Calculated properties

Mg at the Σ11 (113)[1-10] symmetric tilt grain boundary in fcc Al, 1.08 solute atoms per nm²
functional: RPBE
remark: the same calculation in r2SCAN missed its lab check
minimum segregation energy over all sites, relative to the most stable bulk Al site (negative if bound): -0.12 eV